Simulation summary

According to mBJ, CaGeTe2 [R-3m] has a harmonic mean of the directional hole effective masses of 0.581 m0.
At the PBEsol level, the rubidium silver thorium sulfide Rb₂Ag₂ThS₄ [C2/m, monoclinic] (remark: doubtful) shows a harmonic mean of the directional hole effective masses of 0.846 m0.
According to PBEsol, Al₂S₂Se [Imm2, orthorhombic] has a harmonic mean of the directional hole effective masses of 0.763 m0, a shear modulus (VRH average) of 20.67 GPa, a Hill-averaged Young's modulus of 51.38 GPa, a Poisson's ratio (Voigt–Reuss–Hill average) of 0.243 and a vL (polycrystal) of 4.548 km s⁻¹.
According to r²SCAN, Cd4Zn2SeS3Te2 [C2] (remark: doubtful) has a harmonic mean of the directional hole effective masses of 0.602 m0.
At the HSE06+D3(BJ) level, Hf₂N₂AtBr [C2/c, monoclinic] shows a harmonic mean of the directional hole effective masses of 0.408 m0, a shear modulus (VRH average) of 29.86 GPa, a Hill-averaged Young's modulus of 73.93 GPa, a highest Gamma-point phonon wavenumber of the calculated cell of 810.8 cm^-1, an excess enthalpy over a mechanical mixture of Pmmn HfNAt and Pmmn HfNBr of -1.418 meV per atom and a Poisson's ratio (Voigt–Reuss–Hill average) of 0.238.
At the r²SCAN level, the strontium scandium gold oxide Sr₂ScAuO₆ [Fm3̄m, cubic] (remark: doubtful) shows a harmonic mean of the directional hole effective masses of 2.258 m0.
At the r²SCAN level, PbB₂S₄ [I422, tetragonal] (remark: doubtful) shows a harmonic mean of the directional hole effective masses of 0.578 m0.
At the r²SCAN level, TlIn4Cl2Br3 [C2/m] (remark: doubtful) shows a harmonic mean of the directional hole effective masses of 0.349 m0.
At the LDA level, half-Heusler IrHfSb shows a harmonic mean of the directional hole effective masses of 0.298 m0.
According to r²SCAN+rVV10, PtTeCl2 [P21/m] has a harmonic mean of the directional hole effective masses of 1.036 m0.
At the vdW-DF2 level, the lithium mercury nitride Li₄HgN₂ [R3̄m, rhombohedral] shows a harmonic mean of the directional hole effective masses of 1.243 m0.
At the r²SCAN+SOC level, AgCuY₂Sr₂Se₆ [Amm2, orthorhombic] shows a harmonic mean of the directional hole effective masses of 0.514 m0.
According to PBEsol, the barium gold indium oxide Ba₂AuInO₄ [P4/mmm, tetragonal] (remark: doubtful: two programs disagree under PBEsol) has a harmonic mean of the directional hole effective masses of 0.965 m0.
At the N12 level, Sc₂CaSrN₂O₂ [Pm, monoclinic] (remark: doubtful) shows a harmonic mean of the directional hole effective masses of 1.529 m0.
According to PBEsol, AlGaMgSe₂STe [P1, triclinic] (remark: doubtful) has a harmonic mean of the directional hole effective masses of 0.462 m0.
According to PBEsol, PbRaSeO₆ [P312, trigonal] (remark: doubtful) has a harmonic mean of the directional hole effective masses of 5.681 m0.
According to r²SCAN-L, IrPSe [Pmn21] has a harmonic mean of the directional hole effective masses of 0.373 m0.
At the PBEsol level, SrGeF [R3̄m, rhombohedral] shows a harmonic mean of the directional hole effective masses of 0.979 m0, a shear modulus (VRH average) of 36.55 GPa, a Hill-averaged Young's modulus of 90.94 GPa, a Poisson's ratio (Voigt–Reuss–Hill average) of 0.244 and a vL (polycrystal) of 4.712 km s⁻¹.
At the r²SCAN-L level, In3GaSe3S [Cm] shows a harmonic mean of the directional hole effective masses of 0.283 m0.
According to TASK, BeMgSe2 [P-4m2] has a harmonic mean of the directional hole effective masses of 0.576 m0.
According to HSE06, Na₂KH₂F [Amm2, orthorhombic] has a harmonic mean of the directional hole effective masses of 1.623 m0.
According to r²SCAN+D3(BJ), Mo2TeSe3 [C2/m] has a harmonic mean of the directional hole effective masses of 1.145 m0 and a highest Gamma-point phonon wavenumber of the calculated cell of 340.8 cm^-1.
According to r²SCAN+rVV10, the aluminum tin telluride AlSnTe₃ [P3̄1m, trigonal] has a harmonic mean of the directional hole effective masses of 0.528 m0.
According to PBEsol, ordered InP₀.₈Sb₀.₂ [I4̄, tetragonal] has a harmonic mean of the directional hole effective masses of 0.072 m0, a shear modulus (VRH average) of 29.42 GPa, a Hill-averaged Young's modulus of 75.99 GPa, an elastic tensor component C11 of 93.43 GPa and an elastic tensor component C12 of 40.55 GPa.